With DFT-HSE06, we obtain for the Mg_Al–Mg_Al complex in theta-alumina (charge 0, spin 1, on the Al site with 6 O at a mean 1.93 Å and the Al site with 6 O at a mean 1.93 Å, about Ci symmetry) an integrated spin density summed over all Al sites of -0.03 electrons, an integrated spin density summed over all Mg sites of -0.01 electrons and an integrated spin density summed over all O sites of 2.04 electrons.